Calculated properties

Si(110)–Re interface
functional: r²SCAN with HSE06 band edges
electron barrier: 0.477 eV
hole barrier: 0.642 eV
observed: Re on Si: Schottky barrier for electrons 0.75 eV (lightly doped n-type, diode saturation current)

MoS2 monolayer/WSi2(110)
functional: r²SCAN+rVV10 with HSE06 band edges
remark: the sheet didn't stay whole; this method failed a lab check: a barrier's change between two contacts, against spectra
electron barrier: 0.543 eV
hole barrier: 1.53 eV

Au(111) on MoO3(100) (molybdite structure)
functional: r²SCAN+rVV10 with HSE06 band edges
electron barrier: 0.411 eV

Tb(0001)/rhombohedral InSe(0001) Schottky contact
functional: r²SCAN+rVV10 with HSE06 band edges
remark: this method failed a lab check: a barrier's change between two metals on one substrate; 4f levels left out
electron barrier: 0.658 eV
hole barrier: 0.466 eV

monolayer HfSe2 on Pd(100)
functional: r²SCAN+rVV10 with HSE06 band edges
remark: this method failed a lab check: a barrier's change between two contacts, against spectra
electron barrier: 0.373 eV
hole barrier: 0.763 eV

Au(111)/AlF3(01-12) Schottky contact
functional: r²SCAN+rVV10 with HSE06 band edges
remark: this method failed a lab check: a barrier's change between two metals on one substrate
electron barrier: 2.42 eV
hole barrier: 8.33 eV

Al(111)/CdO(100) Schottky contact
functional: r²SCAN+rVV10 with HSE06 band edges
remark: this method failed a lab check: a barrier's change between two metals on one substrate
electron barrier: -1.53 eV
hole barrier: 2.41 eV

Au(100)/SiB3(100) Schottky contact, fit 4
functional: r²SCAN+rVV10 with HSE06 band edges
remark: this method failed a lab check: a barrier's change between two metals on one substrate
electron barrier: 0.893 eV
hole barrier: 1.30 eV